Calculations on the reaction of adsorbed cyclo[CCCH(O)CHCH] with adsorbed O to adsorbed cyclo[CCCCH(O)CH] and OH on Ru(10-15) with optB88-vdW//rev-vdW-DF2 (remark: not checked against measurements) yield an energy change of the surface reaction, each species adsorbed on its own of 0.51 eV.

With RPBE//rev-vdW-DF2, we obtain for cyclo[CH(O)CHCH₂CH₂CHCH]* + * → cyclo[CH(O)CHCH₂CHCHCH]* + H* over Ir(211) (remark: not checked against measurements) an energy change of the surface reaction, each species adsorbed on its own of -0.42 eV.

With r2SCAN+rVV10//rev-vdW-DF2, we obtain for SiH₂OCH(CH₃)₂* → CH₃CH(CH₃)O* + SiH₂* on TiSi₂(021) (C49, Si-term., a < c < b) (remark: not checked against measurements) an energy change of the surface reaction, each species adsorbed on its own of -0.57 eV.

With r2SCAN+rVV10//rev-vdW-DF2, we obtain for the dissociation of adsorbed Al(CH₃)₂Cl into adsorbed Al(CH₃)₂ and Cl on Ni(111) (remark: this method puts whole depositions too far uphill; a bond is so stretched that an adsorbate may be little more than its pieces; a pose with a barely broken bond is lower) an energy change of the surface reaction, each species adsorbed on its own of -0.17 eV.

With RPBE//rev-vdW-DF2, we obtain for the reaction MoH2Cp2* + O* → MoH2(cyclo[CCHCHCHCH])(Cp)* + OH* on Mo(111) (remark: this method puts whole depositions too far uphill) an energy change of the surface reaction, each species adsorbed on its own of -1.40 eV.

Calculations on the etch step (*Si)GeI3 + H(g) → *Si• + GeHI3(g) (H• breaking the last Ge-Si back bond, from the Ge side) on H-terminated Si(111) with one H per top-layer Si atom (1.15 nm² cell) with HSE06-D3(BJ)//r2SCAN+rVV10 (remark: not checked against measurements; its electronic state is in doubt) yield a ΔE_rxn (separated reactants → adsorbed products, before desorption) of -0.80 eV and a ΔE_des of the gaseous product of 0.72 eV.

Calculations on the etch step *Al + *OH + HCl(g) → *Al-Cl + H2O(g) (HCl turning OH into H2O) on AlN(10-10) with each topmost Al capped by one OH and each topmost N by one H (0.93 nm² cell) with rev-vdW-DF2//r2SCAN+rVV10 (remark: not checked against measurements; the surface is metastable, as it has a lower form) yield a ΣE(isolated products) − ΣE(isolated reactants) of -0.17 eV, a ΔE (separated reactants → adsorbed products) of -0.64 eV and a desorption energy E_des of the volatile product of 0.47 eV.

With r2SCAN+rVV10, we obtain for the reaction SiMe3(NMe2) → SiMe3* + NMe2* (with further changes of bonds; SiMe3(NMe2) = (dimethylamino)trimethylsilane) on hydroxylated hexagonal La₂O₃(0001) (10.0 OH/nm²) (1.20 nm² cell) (remark: not checked against measurements; other bonds change too; the slab has a lower form; the surface has many forms, and lower ones may exist) a reaction energy from the separated reactants to the adsorbed products of -1.72 eV.